First-principles data

Within ωB97M-V//r2SCAN+rVV10, SiH3(NMe2) adsorbed on bare anatase TiO2(001) (non-dissociative adsorption, θ = 0.78 nm⁻²) (remark: not checked against measurements; the real surface's reconstruction is left out; the surface is metastable, as it has a lower form) is found to have a binding energy to the surface (negative if bound) of -2.26 eV.

Within DFT-r2SCAN, an In atom (with a share of the trapped electrons; neighbours O at 2.20, 2.28 and 2.45 Å; H at 2.43 Å; nearest metal Zn at 3.08 Å; 1.79 Å from the defect) at an O vacancy holding one H (charge -1; as H on metal; the missing O was bonded to 2 In, 1 Ga and 1 Zn; nearest metals In at 1.8 Å, In at 2.2 Å, Ga at 2.4 Å, Zn at 2.8 Å and Zn at 3.4 Å) in amorphous In-Ga-Zn oxide (In:Ga:Zn = 2:1:3) (remark: not checked against measurements; a learned potential made the glass; it may ionize in a larger cell; metals trap two of the electrons, and in HSE06 such forms are almost never as stable as charge +1; includes a lasting rearrangement of the glass; without the cell's charged background, about 0.2 eV higher per unit of positive charge; with the core hole its sign may differ) is found to have an In 1s XPS binding energy shift (initial-state approximation) referenced to the mean of all In sites in the defect-free film of 0.32 eV and an initial-state In 1s core-level shift (CLS) from the same atom's binding energy in the pristine structure of 0.01 eV.

Within HSE06 on r2SCAN geometries, an O atom (bonded to 3 Ga; 3.65 Å from the defect) at an O vacancy holding two H (charge +2; as one H on metal and a hydroxyl; the missing O was bonded to 1 In, 1 Ga and 1 Zn; nearest metals Ga at 2.1 Å, Zn at 2.2 Å, In at 2.7 Å, Ga at 2.8 Å and Zn at 3.1 Å) in amorphous indium gallium zinc oxide with an atomic ratio of In:Ga:Zn = 1:4:1 (remark: such values missed their lab check; a learned potential made the glass) is found to have a ¹⁷O quadrupole coupling constant (C_Q) of 4.77 MHz.

an overlayer of NH3 on Al-terminated Ni2Al3(10-11) (A = 1.21 nm²) was studied in r2SCAN+rVV10//rev-vdW-DF2 (remark: not checked against measurements), where its ΔE_ads per adsorbate (mean, 0.8 nm^-2, negative = exothermic) equals -1.23 eV, its ΔE_ads per adsorbate (mean, 4.1 nm^-2, negative = exothermic) equals -1.02 eV, its ΔE_ads per adsorbate (mean, 5.8 nm^-2, negative = exothermic) equals -0.83 eV and its ΔE_ads per adsorbate (mean, 8.3 nm^-2, negative = exothermic) equals -0.62 eV.